Simulation summary

Compound, Space group, Method, VRH shear modulus G [GPa], Aggregate Young's modulus Y (VRH) [GPa], Largest normal-mode wavenumber at the simulation cell's Brillouin-zone center [cm⁻¹], Mixing energy relative to Al6P2As3Sb and In6P2As3Sb in the Cm structure [meV per atom], Poisson's ratio νH in the Hill approximation, Vickers hardness (empirical model) [GPa]
Al2In4P2As3Sb, P1, PBE, 29.18, 74.39, 389.9, -1.338, 0.275, 4.406